Simulation summary

Li13CuZr7N14 [#143], neutral N vacancy (V_{N}), N-rich by r2SCAN meta-GGA => formation energy 3.79 eV
K3Ir9In3Sn8 [#156] by r2SCAN+rVV10 => elongation of the equilibrium shape 1, flatness of the equilibrium shape 3.71, share of the equilibrium shape on its main form of face 67 %, mean surface energy of the equilibrium shape 0.47 J/m², formation energy of a 5 nm particle -0.004 eV per atom, sphericity of the equilibrium shape 0.67
Mg3In6Te8 [#164] by r2SCAN+rVV10 => shear modulus 18 GPa, Young's modulus 45 GPa
Co5Ni2 [#12] by r2SCAN meta-GGA => largest atomic moment 1.98 μB, magnetisation 1.65 T, size of the spin polarisation at Fermi level 67 %, lead of parallel spins over the best other order 108 meV per magnetic atom
KCuZrS3 [#63] by r2SCAN+rVV10 => net magnetic moment 0.00 μB per atom
Sr6Ge2OS [P21/c] by HSEsol => calculated band gap 1.14 eV
(11-21) LaPdIn surface [#189], another cut by r2SCAN meta-GGA => surface energy 1.02 J/m²
Ba3(O2)7 [#12] by r2SCAN+rVV10 => largest atomic moment 0.57 μB, magnetisation 0.00 T, lead of parallel spins over the best other order -9 meV per magnetic atom
Ag15Cd8Ge8BCSe31 [P1] by HSEsol => calculated band gap 0.82 eV
K2FeSi3O9 [#2] by r2SCAN+U (remark: the magnetic order is undecided) => largest atomic moment 3.52 μB, magnetisation 0.24 T, lead of parallel spins over the best other order 0.0 meV per magnetic atom
gadolinium oxyhydride (GdHO) [#216] by HSE06 hybrid DFT => calculated band gap 4.69 eV
Ba2Rh2Al [#71] by r2SCAN meta-GGA => volume 25.6 Å³ per atom
Rb2Sc2Te3S [#160] by r2SCAN+rVV10 => bulk modulus 39 GPa
Sr8Ti7O20(O2)2 [#2] by r2SCAN+U, with faces that a learned potential relaxed and DFT didn't => formation energy of a 5 nm particle, from slabs that a learned potential relaxed and DFT didn't -3.143 eV per atom
(001) Mg4Cd4Se3S5 surface [#115] by r2SCAN meta-GGA (remark: may be polar) => surface energy 1.61 J/m²
KSiON [P212121] by r2SCAN meta-GGA => formation energy -1.82 eV per atom